Computed values

InBN₂ (space group I4̄2d), substitutional carbon on the nitrogen site, 1 in 16 by r²SCAN -> net spin magnetisation per cell 1 Bohr magnetons, largest local spin magnetic moment μ_spin 0.301 Bohr magnetons